First-principles data

a 4-layer stack of InSe in AbbA CaaC BccB CbbC stacking (stacking order: bottom → top, anions: uppercase) was studied in rev-vdW-DF2 with spin-orbit coupling (remark: not checked against measurements), where its mean electrostatic potential at layer 2's atoms minus layer 1's (from the bottom) equals 28.2 mV, its mean electrostatic potential at layer 3's atoms minus layer 2's (from the bottom) equals 5.4 mV and its mean electrostatic potential at layer 4's atoms minus layer 3's (from the bottom) equals -23.8 mV.
Within rev-vdW-DF2, a 5-layer stack of WS2 in AbA BcB CbC BaB AcA stacking (sites lettered from the bottom, anions in capitals) (remark: not checked against measurements) is found to have a mean electrostatic potential at layer 2's atoms minus layer 1's (from the bottom) of -52.4 mV, a mean electrostatic potential at layer 3's atoms minus layer 2's (from the bottom) of -0.5 mV, a mean electrostatic potential at layer 4's atoms minus layer 3's (from the bottom) of -60.7 mV and a mean electrostatic potential at layer 5's atoms minus layer 4's (from the bottom) of -68.9 mV.